| crystal | symmetry | case | theory | result |
|---|---|---|---|---|
| TiSe | Pnma | (001) surface, 15.7 Å film | r2SCAN | electron work function 3.94 eV |
| NiCoSi₂ | Pmn2₁ | - | PBEsol | cell parameter a 3.124 Å; cell length b 5.179 Å; lattice constant c 5.730 Å |